DFT results

aluminum nitride (AlN) / r2SCAN meta-GGA / density: 3.27 g/cm³ / energy above competing phases: -1623 meV/atom / cohesive energy: 5.82 eV/atom [observed: density 3.26 g/cm³ (point group 6mm), cohesive energy 5.76 eV per atom (heats of formation)]